DFT results

LiGd₂FeO₆ (No. 148); r2SCAN+U; formation energy: -2.7 eV/atom
Y3RhPt2In3 (P-62m); r²SCAN; formation energy: -1.0 eV/atom
Y₃RhSn₃ (No. 12); r²SCAN; formation energy: -0.9 eV/atom
Cs₂KAlAs₂ (No. 72); r2SCAN+rVV10; formation energy: -0.7 eV/atom
ScNpZrO₆ (No. 102); r²SCAN; formation energy: -3.6 eV/atom
LaNiCuAl₅ (No. 44); r²SCAN; formation energy: -0.5 eV/atom
Sr₄LaIn₅ (No. 123); r²SCAN; formation energy: -0.6 eV/atom
Nb₁₃In₃ (No. 38); r²SCAN; formation energy: 0.0 eV/atom
Pd₈CuTe₂ (No. 71); r²SCAN; formation energy: -0.2 eV/atom
Ba6Nb5S17 (P1); r2SCAN+rVV10; formation energy: -1.8 eV/atom
Sr₂CuGa (No. 11); r²SCAN; formation energy: -0.3 eV/atom
Ca₂W₃O₈ (No. 8); r2SCAN+U; formation energy: -2.4 eV/atom
Mg₅I₂O₁₂ (No. 1); r²SCAN; formation energy: -1.7 eV/atom
SrAu₂O₄ (No. 88); r²SCAN; formation energy: -1.2 eV/atom
Na₂SrPbF₆ (No. 146); r²SCAN; formation energy: -3.2 eV/atom
Li₂MnPoO₆ (No. 34); r²SCAN; formation energy: -1.6 eV/atom
BaSr₂Ge₃S₉ (No. 2); r2SCAN+rVV10; formation energy: -1.3 eV/atom
Nb₅Ge (No. 65); r²SCAN; formation energy: -0.2 eV/atom
ordered W₀.₇₅Mo₀.₂₅B (No. 44); r²SCAN; formation energy: -0.4 eV/atom
C₁₆H₁₅NO₂S (No. 2); r2SCAN+rVV10; formation energy: -0.1 eV/atom
YMg₂Pt₃ (No. 123); r²SCAN; formation energy: -1.0 eV/atom
Rb2VF6 (Immm); r2SCAN+U; formation energy: -3.2 eV/atom
C7H9NO3 (P21/c); r2SCAN+rVV10; formation energy: -0.4 eV/atom
Hf₂Ni₂Ir (No. 127); r²SCAN; formation energy: -0.6 eV/atom